Pt8Si (#139) was studied in DFT (r2SCAN), where its plasma frequency equals 5.72 eV, its rms Fermi velocity equals 4.20 ×10⁵ m/s, its resistivity times mean free path equals 7.15 ×10⁻¹⁶ Ω m², its lowest plasma frequency equals 5.56 eV, its highest plasma frequency equals 6.03 eV and its resistivity times mean free path along best axis equals 6.52 ×10⁻¹⁶ Ω m².

Rh5AgZn6 (Immm) was studied in DFT (r2SCAN), where its reflectance (450 nm) equals 53 %, its reflectance (550 nm) equals 55 %, its reflectance (633 nm) equals 55 % and its reflectance (650 nm) equals 55 %.

Within r2SCAN shifted to the HSE06 gap, KNaMnH9 (#62) is found to have an onset of direct absorption at 1 per μm of 5.77 eV, a theoretical onset above band gap of 0.24 eV, an onset of direct absorption at 10 per μm of 5.94 eV, a direct absorption at 589 nm of 0.00 per μm and an efficiency of an ideal solar cell 0.5 μm thick by direct absorption of 0.0 %.

V6NiAu (Pm-3) was studied in DFT (r2SCAN), where its field gradient Vzz (V) equals 0.99 ×10²¹ V/m², its field gradient's asymmetry (V) equals 0.09, its quadrupole coupling size (V) equals 1.25 MHz, its highest NQR line (V) equals 0.268 MHz, its field gradient Vzz (Ni) equals -0.14 ×10²¹ V/m² and its field gradient's asymmetry (Ni) equals 0.00.

NiPt2Au (#166) was studied in DFT (r2SCAN), where its electrons per atom (filled shells, Ni 3d) equals 8.6, its band centre from the Fermi level (filled shells, Ni 3d) equals -2.54 eV, its electrons per atom (filled shells, Pt 5d) equals 9.0, its band centre from the Fermi level (filled shells, Pt 5d) equals -3.40 eV, its electrons per atom (filled shells, Au 5d) equals 9.7 and its band centre from the Fermi level (filled shells, Au 5d) equals -4.48 eV.

Within r2SCAN+rVV10 shifted to the HSE06 gap, Tl6O2Se (#157) is found to have a theoretical onset above band gap of 0.59 eV, an onset of direct absorption at 10 per μm of 1.74 eV, a direct absorption at 589 nm of 28 per μm and an efficiency of an ideal solar cell 0.5 μm thick by direct absorption of 16.3 %.

CaAg2Au4Ge (#166) was studied in DFT (r2SCAN), where its width of hyperbolic range equals 0.00 eV and its mean interband ε2 from 800 to 2500 nm equals 45.

Within DFT (r2SCAN), SrLaPdPt (#38) is found to have a volume of 26 Å³ per atom.

Within r2SCAN+rVV10, TiSnS3 (#62) is found to have an electron mass (along b) of 0.44 m_e, an electron mass (along a) of 3.0 m_e and an electron mass (along c) of 9.0 m_e.

Ba3V4(PO4)6 (P21) was studied in r2SCAN+U, where its effective density of valence states at 300 K equals 6.8e+20 per cm³, its distance to the next valence band of its spin equals 0.00 eV and its distance to the valence top of the other spin equals 1.75 eV.

Within DFT (r2SCAN), Ba2Sr2Au (#123) is found to have a resistivity times mean free path along worst axis of 39.8 ×10⁻¹⁶ Ω m².

VPd6Bi (#123) was studied in DFT (r2SCAN), where its volume equals 16 Å³ per atom.